formula; symmetry; system; functional; remark; result
hexagonal CoNi5; P-62m; -; r²SCAN; -; "density of states within about 0.2 eV of the Fermi level 1.317 states/eV per atom; spin polarisation near the Fermi level -77.93 %; shear modulus (Hill average) 87.73 GPa; Young's modulus (Hill average) 232.8 GPa; elastic constant C11 363.2 GPa; elastic constant C12 172.9 GPa"
tetragonal Ti3TaRu3Co; P4mm; -; r²SCAN; -; "density of states within about 0.2 eV of the Fermi level 0.361 states/eV per atom; spin polarisation near the Fermi level 32.35 %; largest spin moment on one atom 1.648 μB; orbital moment of the most magnetic element 0.072 μB"
rhombohedral FeNi2Au; R-3m; -; optPBE-vdW; -; "density of states within about 0.2 eV of the Fermi level 0.969 states/eV per atom; mean Fermi velocity 3.450 10⁵ m/s; spin polarisation near the Fermi level -65.47 %; largest spin moment on one atom 2.766 μB"
tetragonal LaFe2CoC; P4/mmm; -; PBEsol; -; "density of states within about 0.2 eV of the Fermi level 0.923 states/eV per atom; spin polarisation near the Fermi level -53.22 %; shear modulus (Hill average) 71.71 GPa; Young's modulus (Hill average) 190.4 GPa; elastic constant C11 308.0 GPa; elastic constant C12 134.7 GPa"
A15 Ta3Sn; -; pressurized to 8 GPa; M06-SX; -; density of states within about 0.2 eV of the Fermi level 0.532 states/eV per atom
tetragonal Ca2ReO4; I4/mmm; -; LDA; -; density of states within about 0.2 eV of the Fermi level 0.270 states/eV per atom
tetragonal UPt2Ge2; P4/nmm; -; PBEsol; -; "density of states within about 0.2 eV of the Fermi level 1.889 states/eV per atom; spin polarisation near the Fermi level 72.65 %; largest spin moment on one atom 2.079 μB"
orthorhombic In2GaP3; Immm; -; r2SCAN-L; -; density of states within about 0.2 eV of the Fermi level 0.546 states/eV per atom
Ti4InN2S; P-6m2; -1.2% biaxial strain in the (11-20) plane; r2SCAN+SOC; -; density of states within about 0.2 eV of the Fermi level 0.520 states/eV per atom
In2S2Te; Immm; -; TM; -; density of states within about 0.2 eV of the Fermi level 0.214 states/eV per atom
trigonal W2Ge; P-31m; -; r²SCAN; -; density of states within about 0.2 eV of the Fermi level 0.438 states/eV per atom
orthorhombic Ni5Ag3; Cmmm; constrained to the Ni5Cu3 lattice; HSE06; doubtful: it relaxed to a cell whose proportions differ from the given one's by over 8%; "density of states within about 0.2 eV of the Fermi level 0.251 states/eV per atom; spin polarisation near the Fermi level -17.53 %; largest spin moment on one atom 0.901 μB"
tetragonal CeLaCd3Pb3; P-4m2; +1.2% equibiaxial strain in (100); PBEsol; -; "density of states within about 0.2 eV of the Fermi level 1.336 states/eV per atom; energy relative to the unstrained cell 1.998 meV/atom; mean in-plane stress, positive in tension 1.009 GPa"
tetragonal Fe2PtCo2NiGa2; P-4m2; -; PBEsol; -; "density of states within about 0.2 eV of the Fermi level 0.579 states/eV per atom; spin polarisation near the Fermi level -48.52 %; shear modulus (Hill average) 81.72 GPa; Young's modulus (Hill average) 216.9 GPa; elastic constant C11 284.3 GPa; elastic constant C12 155.5 GPa"
tetragonal TiMoRu2; P4/mmm; -1.6% equibiaxial strain in (100); AM05; doubtful: the average over energy may be far from the value at the Fermi level itself, and can even change the other way; density of states within about 0.2 eV of the Fermi level 0.762 states/eV per atom
tetragonal FeCo3Ni3; I4mm; -; PBEsol; -; "density of states within about 0.2 eV of the Fermi level 0.921 states/eV per atom; spin polarisation near the Fermi level -61.14 %; largest spin moment on one atom 2.437 μB"
tetragonal Sr2Au3AlPb4; P-4m2; -; rSCAN; -; density of states within about 0.2 eV of the Fermi level 0.367 states/eV per atom
monoclinic Mn2Au4Ag3; C2/m; -; HSE06; -; "density of states within about 0.2 eV of the Fermi level 0.242 states/eV per atom; spin polarisation near the Fermi level -11.22 %; largest spin moment on one atom 4.598 μB"
Sc3CoGa3Ge2; P-62m; +1.5% uniaxial strain along [1-100], other dimensions held; HSE06; -; "density of states within about 0.2 eV of the Fermi level 0.211 states/eV per atom; energy relative to the unstrained cell 2.193 meV/atom; uniaxial stress, positive in tension 2.760 GPa"
hexagonal VSn; P6/mmm; -1% equibiaxial strain in (10-10); vdW-DF; -; density of states within about 0.2 eV of the Fermi level 0.818 states/eV per atom
orthorhombic HfCuGa2; Cmcm; -; WC; -; density of states within about 0.2 eV of the Fermi level 0.477 states/eV per atom
tetragonal InTaNi2; P4/mmm; -; HSE06; -; "density of states within about 0.2 eV of the Fermi level 0.314 states/eV per atom; mean Fermi velocity 6.676 10⁵ m/s; shear modulus (Hill average) 61.44 GPa; Young's modulus (Hill average) 163.2 GPa; elastic constant C11 242.5 GPa; elastic constant C12 141.0 GPa"
monoclinic NbPt2Se4Te2; Cm; under uniaxial strain of +0.5% in the [010] direction; EV93; -; density of states within about 0.2 eV of the Fermi level 0.471 states/eV per atom
hexagonal FeMg2Al3Ga3; P-62m; -; LDA; -; density of states within about 0.2 eV of the Fermi level 0.556 states/eV per atom
trigonal TaWMo2C4; P3m1; pressurized to 3 GPa; r²SCAN; -; density of states within about 0.2 eV of the Fermi level 0.323 states/eV per atom
tetragonal TiMn2Cd; P4/mmm; -; PBEsol; doubtful; "density of states within about 0.2 eV of the Fermi level 0.790 states/eV per atom; mean Fermi velocity 2.217 10⁵ m/s; spin polarisation near the Fermi level -82.03 %; largest spin moment on one atom 2.467 μB"
orthorhombic RuIr4Ni; Amm2; -; PBEsol; -; density of states within about 0.2 eV of the Fermi level 1.300 states/eV per atom
NbWMoSe6; Cm; -; r2SCAN+rVV10; -; density of states within about 0.2 eV of the Fermi level 0.393 states/eV per atom
orthorhombic V3BC3; Imm2; -; r²SCAN; -; density of states within about 0.2 eV of the Fermi level 0.659 states/eV per atom
Sc3TaCo4; P4/mmm; -; r²SCAN; -; density of states within about 0.2 eV of the Fermi level 0.838 states/eV per atom
trigonal Ge3S2Te4; P3m1; -; HSE06+D3(BJ); -; density of states within about 0.2 eV of the Fermi level 0.482 states/eV per atom
rhombohedral Rh4Fe; R-3m; -; BEEF-vdW; -; "density of states within about 0.2 eV of the Fermi level 1.284 states/eV per atom; spin polarisation near the Fermi level -8.34 %; largest spin moment on one atom 2.660 μB"